DFT results

hexagonal V2Lu [P6/mmm, No. 191]; MS-PBEl; formation energy 0.42 eV/atom